First-principles data

RbTlRhCl6 (P312); r²SCAN+rVV10; formation energy from the elements -1.21 eV per atom
BaAlBi2 (P4/nmm); r²SCAN+rVV10; formation energy from the elements -0.52 eV per atom
TaV14W (Cmmm); r2SCAN; formation energy from the elements 0.00 eV per atom
TiV2Al (P4/mmm); r2SCAN; formation energy from the elements -0.19 eV per atom
YPt2O6 (P-31m); r2SCAN; formation energy from the elements -1.49 eV per atom
ScHf2Pt9 (P4/mmm); r2SCAN; formation energy from the elements -1.16 eV per atom
PdCu6Zn (P-6m2); r2SCAN; formation energy from the elements -0.07 eV per atom
BaSr3Sn2 (Pmc21); r2SCAN; formation energy from the elements -0.77 eV per atom
MgCuAu4Zn2 (R-3m); r2SCAN; formation energy from the elements -0.29 eV per atom
RhIrPt2 (P4/nmm); r2SCAN; formation energy from the elements -0.01 eV per atom
Ba4YNp3O12 (C2/m); r2SCAN; formation energy from the elements -3.43 eV per atom
La6Ge2Sb3Te (C2/m); r²SCAN+rVV10; formation energy from the elements -1.36 eV per atom
SrCaAg4 (Imm2); r2SCAN; formation energy from the elements -0.28 eV per atom
PdHg (P213); r2SCAN; formation energy from the elements -0.15 eV per atom; vs measured: PdHg (P4/mmm): formation enthalpy = -11.3 kcal/mol
Eu2GeI6 (P-31m); r²SCAN+rVV10; formation energy from the elements -1.32 eV per atom
DyNi(SO4)(OH)3 (Pnma); r²SCAN+U; formation energy from the elements -1.94 eV per atom